formula & symmetry & case & method & result \\
\hline
PbPdO3 & R-3 & - & HSE06+D3 & net moment 0.00 μB per atom \\
HfTa2O7 & Cm & - & r2SCAN & bulk modulus 191 GPa \\
Tl2ZnTe2 & P4_2/mcm & - & r2SCAN+rVV10 & density 7.36 g/cm³; energy above competing phases 61 meV/atom; cohesive energy 2.64 eV/atom \\
MgIn4Sn2Te5I4 & P3m1 & - & r2SCAN & volume 37.8 Å³ per atom \\
CoNi4Cu11 & P4/mmm & - & r2SCAN & volume 11.1 Å³ per atom \\
Ba4GeTe2 & I-42d & - & r2SCAN+rVV10 & energy of formation -1.48 eV per atom \\
MgMn2Si4O12 & P-1 & - & r2SCAN+U+rVV10 & net moment 0.00 μB per atom \\
Zr8C2N & C2/m & - & r2SCAN+rVV10 & net moment 0.00 μB per atom \\
MgUO2Cl4 & C2/m & (010) surface & HSE06, with the vacuum from r2SCAN+rVV10 & electron affinity by HSE06 at the most stable face 5.32 eV \\
ordered Cu3Ta0.2Nb0.8S4 (001) & P-42m & - & r2SCAN & surface energy 0.27 J/m² \\
MnRhSb & P4/nmm & - & r2SCAN & computed band gap 0.00 eV \\
LaSi2 & P6/mmm & - & r2SCAN+rVV10 & net moment 0.00 μB per atom \\